Simulation summary

HSE06 on r2SCAN geometries gives a Zn atom (bonded to 4 O at 1.97 to 1.99 Å) in a-InGaZnO$_4$ (cooling rate 3 K/ps) (quenched sample no. 8, free of defects) (remark: such values missed their lab check; a learned potential made the glass) a nuclear quadrupole coupling constant C_Q of ⁶⁷Zn of -17.5 MHz.